Calculated properties

Crystal, Space group, Theory, Average QTAIM atomic volume of Ti [Å³], Average QTAIM atomic volume of Pd [Å³], Average QTAIM atomic volume of Pt [Å³], Average QTAIM atomic volume of Al [Å³]
Ti2PdPtAl2, "P-6m2, hexagonal", DFT (r2SCAN), 10.8, 25.2, 29.1, 8.0